DFT results

Ga4Al3Sb4As3 (Imm2, No. 44) / PET-OMat-S (machine-learned potential) / K0 51 GPa
YAl3O6 (R-3, No. 148) / DFT-r2SCAN / K0 189 GPa
Nb3W (Immm, No. 71) / PET-OMat-S (machine-learned potential) / K0 194 GPa
Mg2GeSiO6 (Cc, No. 9) / MACE-MPA-0 (machine-learned potential) / K0 101 GPa